tetragonal RhCoLa2N (P4/mmm, No. 123) was studied in r²SCAN, where its magnetization M equals 0.00 μ_B/atom.
tetragonal InCuTeO6 (P42nm, No. 102) was studied in r²SCAN, where its magnetization M equals 0.00 μ_B/atom.
Within r²SCAN, trigonal NiLa6Ge2S14 (P3, No. 143) is found to have a magnetization M of 0.09 μ_B/atom.
monoclinic VCdKCl6 (Cc, No. 9) was studied in r²SCAN+U+rVV10, where its magnetization M equals 0.00 μ_B/atom.